DFT results

Task: estimate the MACE-MPA-0 (machine-learned potential) result for NaLaHfZrO₆ [I4̄] (remark: doubtful: the cell and its end members may not have kept one structure).
Answer: ΔH_mix relative to NaLaZr₂O₆ (I4̄2m) and NaLaHf₂O₆ (I4̄2m) 0.338 meV/atom